compound  space group  case  theory  remark  result  lab value
Cd5ZnS6  P31m  -  PBE  -  highest Γ-point phonon frequency of the simulation cell 292.9 cm⁻¹; enthalpy of mixing ΔH_mix from the P63mc end members CdS and ZnS 5.175 meV per atom  -
TaAsCl  R3m  freestanding sheet, 1L  r2SCAN  doubtful: it includes the strain energy of another functional's geometry  E_f -0.6 eV per atom  -
Ge7C  P3m1  neutral Ge vacancy (site 5 of 7), 32-atom cell  GFN1-xTB (tight binding)  -  electronic DOS in a window of about ±0.4 eV centered on the Fermi energy 0.247 states/eV per atom  -
PtIrGeSi  Pmc2_1  -  PBEsol  -  electronic DOS in a window of about ±0.2 eV centered on the Fermi energy 0.149 states/eV per atom; GH 91.94 GPa; E_VRH 239.5 GPa  -
ScInO3  R-3  -  HSE06  -  theoretical VBM–CBM gap 5.1 eV  -
GeSb2Se4  -  neutral Se-on-Ge antisite in a sheet, 28-atom cell  vdW-DF-C09  doubtful  electron affinity χ 4.7 eV  -
Ge2P2Te  P-3m1  sheet, 1 layer  LDA  -  work function φ 5.0 eV  -
lithium zinc nitride  -  (110) slab, thickness ≈ 10 Å, In substituted for the outermost Li  HSE06@PBE  -  theoretical VBM–CBM gap 1.7 eV  -
CuNiCo(100)  I4mm  film 4.9 angstroms in thickness  r2SCAN  -  magnetization M 0.9 μB/atom  -
Al3Cu(111)  Pm-3m  film 6.7 angstroms in thickness  PBEsol  doubtful  work function φ 4.1 eV  -
CdCl2  R-3m  sheet, 1 layer  r2SCAN+D4  -  cleavage energy 0.2 J m-2  -
ordered Ga0.5In0.5Sb(11-20)  P3m1  film 4.4 angstroms in thickness  PBE  -  theoretical VBM–CBM gap 1.3 eV  bulk Ga0.5In0.5Sb (alloy, F-43m): band gap 0.43 eV